Computed values

1. Cd2HgZn2S5 (R3m): r2SCAN+D3(BJ)+SOC hole mass (harmonic mean over directions) 0.464 m_e
2. Zn6CdS7 (No. 160): GGA-PBEsol hole mass (harmonic mean over directions) 0.555 m_e
3. AuRbCs3Br3 (No. 38): BEEF-vdW hole mass (harmonic mean over directions) 3.838 m_e, energy of mixing from Cs4AuBr3 and Rb4AuBr3 in the Cmmm structure 3.165 meV/atom
4. CsRbK2BeAs2 (R3m): HISS hole mass (harmonic mean over directions) 1.496 m_e, shear modulus (Hill average) 4.74 GPa, Young's modulus (Hill average) 12.91 GPa, highest zone-centre vibration of the computed cell 800.9 cm⁻¹, energy of mixing from Cs2K2BeAs2 and Rb2K2BeAs2 in the R-3m structure 3.519 meV/atom, Poisson's ratio (Hill average) 0.362
5. IrGaS (Pmn21): mBJ hole mass (harmonic mean over directions) 0.375 m_e
6. Rb2Cs2HgP2 (R-3m): BLYP hole mass (harmonic mean over directions) 2.220 m_e
7. Sn4SSeTe2 (R3m): r²SCAN (remark: doubtful) hole mass (harmonic mean over directions) 0.150 m_e
8. In2Ga2SbAs3 (Cm): HSEsol+SOC hole mass (harmonic mean over directions) 0.063 m_e
9. BAl6P6As (No. 160): DFT-LDA hole mass (harmonic mean over directions) 0.373 m_e
10. Zn4CdMgSe2Te4 (No. 21): vdW-DF3-opt2 hole mass (harmonic mean over directions) 0.208 m_e
11. SnMg2GeN4 (No. 31): r2SCAN+D3(BJ)-ATM (remark: doubtful) hole mass (harmonic mean over directions) 0.746 m_e
12. LiAuAl2S4 (I-4): vdW-DF-cx hole mass (harmonic mean over directions) 1.449 m_e
13. InSb3STe3Se2 (No. 8): r2SCAN+D3(BJ) hole mass (harmonic mean over directions) 0.376 m_e, highest zone-centre vibration of the computed cell 230.2 cm⁻¹, energy of mixing from InSb3STe5 and InSb3SSe5 in the Cm structure -10.64 meV/atom
14. ScLaF6 (No. 225): GGA-PBEsol (remark: doubtful) hole mass (harmonic mean over directions) 6.391 m_e
15. MnFrBr3 (No. 194): GGA-PBEsol (remark: not the ground state; doubtful) hole mass (harmonic mean over directions) 1.141 m_e
16. InLi2RbCl6 (No. 148): r²SCAN (remark: doubtful) hole mass (harmonic mean over directions) 1.711 m_e